amorphous SiO2 with 4.1 OH/nm², reaction O-[C5H15N2Si]* + MoO2Cl2 → O-MoOCl2(O[C5H15N2Si])* at a full inhibitor layer of tris(dimethylamino)(methyl)silane (bound by SiMe(NMe2)3 + H* → SiC5H15N2* + C2H7N; 1.4 per nm²), supercell area of 1.45 nm² by HSE06-D3(BJ)//r²SCAN+rVV10 (remark: not checked against measurements; a higher saddle may lie on the way; an unconfirmed saddle; one patch of a glass that a learned potential made; other bonds change too; the slab has a lower form) → apparent activation energy relative to the separated reactants -0.05 eV, activation energy E_a referenced to the adsorbed state 0.66 eV
bare Ru(0001), reaction Ru(tmm)(CO)3 → Ru(tmm)(CO)2* + CO* (Ru(tmm)(CO)3 = tricarbonyl(trimethylenemethane)ruthenium) at a full inhibitor layer of benzenethiol (bound by PhSH → C6H5* + S* + ½ H2; 1.9 per nm²), 1.57 nm² cell by rev-vdW-DF2//r²SCAN+rVV10 (remark: not checked against measurements; the inhibitors move aside, over an unknown barrier; the top may be a constrained point on the way into the layer) → apparent activation energy relative to the separated reactants 0.77 eV, change in transition-state energy due to the inhibitor (inhibited − uninhibited, most favorable site on each) 4.11 eV